DFT results

| Formula | Symmetry | System | Method | Remark | Result |
|---|---|---|---|---|---|
| Ni3Sn-type AlLa3 | - | structure optimized with r2SCAN | HSE06 | - | ρ₀λ product along a (constant mean free path approximation) 13.4 ×10⁻¹⁶ Ω m²; c-axis ρ₀λ figure of merit in the constant-mean-free-path approximation 21.0 ×10⁻¹⁶ Ω m²; resistivity × mean free path (constant MFP, based on direction-averaged conductivity) 15.3 ×10⁻¹⁶ Ω m² |
| Ir(111) surface with a 1/4 ML (2×2) oxygen overlayer in fcc hollow sites | - | O atom (bonded to O, and to 2 Ir of the surface) of intact adsorbed O2, adsorption density 0.98 nm⁻² | r²SCAN ΔSCF on r²SCAN+rVV10 geometries | not checked against measurements | work-function-corrected O 1s binding energy shift vs. O with 2 bonded H neighbours in H2O vapour (Φ of the adsorbate-free surface added) -2.94 eV; O 1s BE shift due to initial-state effects, relative to O with bonds to 2 H in H2O vapor, with the adsorbate-free surface's WF added 3.64 eV; core-hole relaxation component of the oxygen 1s binding energy shift relative to O bonded to 2 H in an isolated H2O molecule, vacuum-aligned by adding the work function of the adsorbate-free slab -6.58 eV |
| gas-phase dissociation GeMe(NH2)2 → Ge(NH2)2 + CH3 | - | - | CCSD(T)//ωB97X-D3(BJ) | not checked against measurements | energy required to break the bond at T = 0 K 1.01 eV |
| hexagonal Re2C | P6_3/mmc | - | r²SCAN + spin-orbit coupling | not checked against measurements | spin-summed Fermi surface area 27.5 Å⁻²; average Fermi velocity 8.31 ×10⁵ m/s; density of states at the Fermi level 0.237 states/(eV atom) |
| beta-trisilicon tetranitride | - | silicon self-interstitial (Si_{i}), q = -3, S = 1/2, approximately C_3h symmetry | PBEsol on HSE06 geometries | - | net unpaired spin on all nitrogen atoms combined 0.32 electrons; net unpaired spin on all silicon atoms combined 0.69 electrons |
| polar orthorhombic (Pca21) Hf0.5Zr0.5O2 with Sr on 9.38% of the cation sites and compensating vacancies on 4.69% of the O sites | - | stress-free, one quasi-random Zr15Hf14Sr3O61 cell | r²SCAN+rVV10 | not checked against measurements | B_VRH 194 GPa; modulus of rigidity (Hill average) 83 GPa |
| single Hf-for-Ni substitution 4.2 Å under the mixed Al–Ni termination of NiAl(110) | - | - | BEEF-vdW on rescaled rev-vdW-DF2 geometries | the same calculation in rev-vdW-DF2 missed its lab check on pure metals | reaction energy for substituting Hf for Ni, consuming solid Hf and forming ferromagnetic solid Ni 2.42 eV |
| SiF adlayer on Si-terminated TaSi2(10-12) | - | cell cross-section 1.53 nm^2 | rev-vdW-DF2 | not checked against measurements; the surface itself rearranges | average formation energy per adsorbate at a coverage of 11.8 nm⁻², relative to gas-phase HF, SiH4 and H2 -1.28 eV; average formation energy per adsorbate at a coverage of 13.1 nm⁻², relative to gas-phase HF, SiH4 and H2 -1.17 eV |
| trigonal tantalum heminitride | P-31m | F bound to the Ta vacancy, F coordinated by 3 Ta and 3 N, vacancy formation energy included, F from HF releasing H2, removed Ta referenced to elemental Ta | r²SCAN | not checked against measurements | heat of solution without zero-point correction 2.34 eV; heat of solution with zero-point correction 2.29 eV |
| H2O adsorbed on Si-terminated CoSi2(111) precovered with 5.4 SiCl per nm² | - | 1.12 nm² cell | optB88-vdW//rev-vdW-DF2 | the same calculation in rev-vdW-DF2 missed its lab check on clean surfaces | energy of adsorption (negative = exothermic) -0.48 eV; change in adsorption energy relative to the clean surface (positive = weaker binding) -0.16 eV |
| the reaction Al(acac)(CH3)* → Al(acac)* + CH3* on Al-terminated RuAl(100) | - | acac: acetylacetonate | rev-vdW-DF2 | this method puts whole depositions too far uphill | surface reaction energy ΔE, each adsorbate in its own cell 0.77 eV |
| bare Cr2O3(01-12) | - | reaction Cr* + AlCl3(g) → [1 Al in Cr's place]* + CrCl3(g) at a top Cr atom (originally bonded to 5 O), 1.32 nm² cell | rev-vdW-DF2//r²SCAN+rVV10 | not checked against measurements | reaction energy for the conversion step 0.21 eV |
| dissociative ionization of gaseous Hf(NH2)2 to Hf(NH2)⁺ + NH2 + 2e⁻ by electron impact | - | - | ωB97M-V//ωB97X-D3(BJ) | not checked against measurements; the spin-orbit correction may lower a closed shell slightly too much; spin-contaminated | thermochemical reaction threshold ΔE(0 K) 10.67 eV |
| one In atom on free-standing monolayer 1H-WSe2 with a vacancy of one W and three of its Se neighbours (cut from the upper face) | - | at the transition state for passing through | r²SCAN+rVV10 | - | height above the mid-plane of the sheet 1.54 Å; electrons lost by In according to Bader charge analysis 0.53 e; Hirshfeld moment on In 0.34 Bohr magnetons; total spin moment M_tot 1 Bohr magnetons; minimum In–Se distance 2.79 Å; minimum In–W distance 2.87 Å |
| the gas-phase dissociation HO2 → OH + O | - | parent molecule: hydroperoxyl radical | B2GP-PLYP-D3(BJ)//ωB97X-D3(BJ) | not checked against measurements | energy required to break the bond at T = 0 K 2.63 eV |
| the gas-phase dissociative ionization e⁻ + GeCl3(NMe2) → GeCl2(NMe2) + Cl⁺ + 2 e⁻ | - | - | ωB97M-V//ωB97X-D3(BJ) | not checked against measurements | thermochemical reaction threshold ΔE(0 K) 16.77 eV |